Calculations on tetragonal (P42/nmc) ZrO2 with La on 12.5% of the cation sites, Ce on 6.25% of the cation sites and compensating vacancies on 3.12% of the O sites (stress-free, one quasi-random Zr26La4Ce2O62 cell) with r²SCAN+rVV10 (remark: not checked against measurements; the tetragonal cell is distorted, and is tetragonal only on average) yield a bulk modulus (Voigt–Reuss–Hill average) of 181 GPa and an isotropic aggregate shear modulus, (GV + GR)/2 of 70 GPa. Calculations on gaseous AsH2(SiH3) (name: (silyl)arsine) with B2GP-PLYP-D3(BJ)//ωB97X-D3(BJ) (remark: not checked against measurements; the ion is at best metastable) yield an EA_ad of -0.50 eV and an anion VDE of 0.71 eV.